Calculated properties

crystal; symmetry; case; theory; remark; lowest optical phonon at the zone centre (negative if imaginary) [cm⁻¹]
W2MoReS8; Pmm2; -; GFN1-xTB (tight binding); doubtful: it relaxed to a cell whose proportions differ from the given one's by over 8%; 20.79
GeSi7; P-4m2; -; revPBE; -; 103.1
Pt-Bi compound PtBi; P63/mmc; at the lattice parameters of MnBi; PET-OMat-S (machine-learned potential); -; 69.46
InAlSb2 (indium aluminum antimonide); I-42d; (001) plane strained biaxially by +2%; PBE+D4; -; 41.65
PVO4; Cmmm; -; DFT-PBEsol; not the ground state; 149.4
BiSbSe3; R3m; -; DFT (LDA); -; 52.74
Al3NP2; P3m1; +3% biaxial strain in the (0001) plane; SevenNet-l3i5+D3(BJ) (machine-learned potential); -; 86.54
CaCdBr4 (calcium cadmium bromide); C2/m; -; PBEsol+D3; -; 45.69
WVS4 (tungsten vanadium sulfide); -; two-dimensional crystal; DFT (r2SCAN); -; 153.5
alpha-Ge3N4; -; -; PET-OMat-S (machine-learned potential); -; 108.4
Al3PAs2; Imm2; -; GFN1-xTB (tight binding); -; 67.64
tetragonal SrC2; I4/mmm; +3% [001] uniaxial strain; PET-OMat-S (machine-learned potential); -; 175.9
Hg3S2Te; I-4m2; -; WC; -; 22.17
La2CuZrS6 (lanthanum copper zirconium sulfide); Fm-3m; -; SevenNet-0 (machine-learned potential); -; -166.2
InGaSb2 (indium gallium antimonide); Cm; -; MACE-MPA-0 (machine-learned potential); -; 39.80
RbAu3Se2; P-3m1; -; DFT (r2SCAN); -; 35.00